First-principles data

Formula  Space group  Method  Volume per atom [Å^3/atom]
AlGaSbAs  Pmm2  GGA-PBE  26.8